Computed values

Crystal	System	Theory	Remark	V_O filling energy per ½F2 (charge 0 vacant, +1 occupied, εF at the CBM, negative if energy is released) [eV]	V_O filling energy per ½F2 (charge +2 vacant, +1 occupied, εF at the CBM, negative if energy is released) [eV]
fluorine incorporated in place of oxygen in a low-density amorphous InGaZnO4 network (mass density 4.75 g/cm³)	O site originally coordinated by two Ga at 1.86 and 1.89 Å and one In at 2.23 Å	r²SCAN	a learned potential made the glass; not checked against measurements; one site in one model	-4.82	-4.95